Simulation summary

gaseous ScH(NMe2)2, name: bis(dimethylamido)hydridoscandium by ωB97X-D3(BJ) => Sc–H distance (center to ligand) 1.871 Å, Sc–N distance (center to ligand) 1.973 Å, H-Sc-N bond angle 120 deg, N-Sc-N bond angle 121 deg